RPBE run on B1 Lu1 Ni4(10-11) slab (space group P6/mmm), no spin finished: surface energy = 1.82 J/m2
r²SCAN+rVV10 run on Co2 Ga1 Nb1(111) slab (space group Fm-3m) finished: surface energy = 3.06 J/m2
HSE06 run on HgCd2Se2S (space group Cmc21) finished: net moment = 0.00 μB/atom
r2SCAN run on Ba3Pt4As4 (space group Immm) finished: density = 9.53 g/cm³, energy above competing phases = 85 meV/atom, cohesive energy = 4.63 eV/atom, states at Fermi level = 0.52 per eV per atom